First-principles data

| Crystal | Case | Theory | Remark | Relaxation volume (charge -1, Fermi level at the valence band top) [Å³] | Relaxation volume (charge -1, Fermi level at the conduction band bottom) [Å³] | Slope of the formation energy with tensile biaxial strain in the (001) plane (charge -1, Fermi level at the valence band top) [meV/%] | Slope of the formation energy with tensile strain under uniaxial stress along [100] (charge -1, Fermi level at the valence band top) [meV/%] |
|---|---|---|---|---|---|---|---|
| monoclinic hafnium oxide | P atom occupying an O lattice site, lowest-energy structure taken separately for each charge | DD-r²SCAN | not checked against measurements | 4.7 | 3.5 | -369 | -50 |